Crystal  Space group  Case  Method  Remark  A$_{iso}$(¹⁷⁷Hf) [MHz]  Axial hyperfine constant b of hafnium-177 with A∥ = a + 2b [MHz]
monoclinic HfO2  P21/c  Nb on Hf's site, charge -1, spin 1, about C1 symmetry, nucleus: Hf with 7 O at 2.05 to 2.26 Å, 3.39 Å from the atom with the most spin  HSE06 hybrid DFT  hardly checked against measurements for such a metal; the isotropic part lacks core polarization  3.50  -0.09